r2SCAN, of the electrons alone, at long wavelengths predicts that monoclinic Tl2La2SnTe5 in Cm has a birefringence of 0.077 and a refractive index of 3.236. r2SCAN, of the electrons alone, at long wavelengths predicts that trigonal AgScP2S6 in P-31c has a birefringence of 0.527 and a refractive index of 2.465.